First-principles data

Formula	Symmetry	Case	Functional	Remark	Result
CuGeTi2	P4/mmm	-	RPA@r²SCAN	-	energy of formation -0.37 eV/atom
NiPd4	I4/mmm	+1% uniaxial strain along [110]	DFT (LDA)	-	density of states within about 0.2 eV of the Fermi level 1.817 states/eV per atom; spin polarisation near the Fermi level -32.97 %; largest spin moment on one atom 0.806 μB
Ag2CdPbS2Se2	Fmm2	-	MACE-MPA-0 (machine-learned potential)	without LO-TO splitting	top optical phonon 254 cm-1
O2TeY2	I4/mmm	at 5 GPa	DFT (r2SCAN)	-	volume 18.2 Å³/atom
GeKMg3P4Rb	P2	+2.4% uniaxial strain along [001]	PET-MAD-S 1.6+D3(BJ) (machine-learned potential)	-	energy relative to the unstrained cell 1.414 meV/atom; uniaxial stress, positive in tension 0.748 GPa
Cs4Rb2PAs	P-6m2	-	DFT (r2SCAN)	-	energy of formation -0.37 eV/atom
BaCl6KRbSr	R3	-	DFT (r2SCAN)	-	theoretical smallest direct gap 5.915 eV
Ge2Si2Sn	Cm	-	HSEsol	-	volume 23.3 Å³/atom
Sc4RhIn	P4/mmm	-	r²SCAN+SOC	doubtful	net moment 0.00 μB/atom
Cl6HfHg	R-3	-	r²SCAN+D3(BJ)-ATM	-	energy of formation -1.63 eV/atom
Nb3MoCo2	Fmm2	-	DFT (r2SCAN)	-	phonon-limited resistivity at 300 K 53.9 μΩ cm
LaYV2O8	I-4	-3% biaxial strain in the (100) plane, other dimensions held	DFT-PBEsol	-	lowest optical phonon at the zone centre (negative if imaginary) 104.0 cm⁻¹; mean electronic relative permittivity 5.218; long-wavelength refractive index (mean over directions) 2.284